DD-PBE0 on HSE06 geometries run on rutile (TiO2), substitutional iron impurity at the titanium site (Fe_Ti), charge +1, spin 3/2, about C2v symmetry, nucleus: Ti with 6 O at 1.92 to 2.02 Å, 2.94 Å from the atom with the most spin, mean of 2 alike (remark: hardly checked against measurements for such a metal; this charge is never the stable one; the ground state is unsure) finished: isotropic ⁴⁷Ti hyperfine coupling a = -2.87 MHz, axial ⁴⁷Ti hyperfine coupling b (A∥ = a + 2b) = -0.46 MHz